DFT results

With MACE-MPA-0 (machine-learned potential), we obtain for anti-CdI2-type ditantalum carbide an elastic stiffness constant C44 of 105.0 GPa, a Poisson's ratio from the Hill-averaged bulk and shear moduli of 0.308, a longitudinal wave speed c_L in a polycrystal of 5.597 km/s, a polycrystalline shear wave velocity of 2.948 km/s and a θ_D from elastic constants of 408.9 K.
Calculations on ordered Ba0.5Sr0.5AuSi (P-6m2, No. 187) (4 + 4 superlattice) with HSE yield an average DOS within approximately ±0.4 eV of the Fermi level of 0.476 states/eV per atom.
With LDA, we obtain for ZrTa2N (P4/nmm, No. 129) a calculated bandgap energy of 0.00 eV.
Calculations on AsTe (Fm-3m, No. 225) with TM yield an average volume per atom of 24.8 Å³ per atom.
With optPBE-vdW, we obtain for Nb2Co (I4/mcm, No. 140) (remark: doubtful: it includes the strain energy of another functional's geometry) a ΔH_f of -0.18 eV per atom.
With M06-SX, we obtain for MgCoPtSi2 (C2/m) (1 + 1 superlattice) a calculated bandgap energy of 0.00 eV.
With LDA, we obtain for BaAuAs (P63/mmc, No. 194) a reflectivity R(λ = 589 nm) of 50.78 %, a refractive index at 589 nm of 3.198, a k at 589 nm of 2.892, a refractive index at 193 nm of 1.589 and a k at 193 nm of 1.720.
Calculations on ordered MgAgAs0.5P0.5 (P4/nmm, No. 129) (4 + 4 superlattice) with r2SCAN+D3(BJ) yield an average volume per atom of 17.9 Å³ per atom.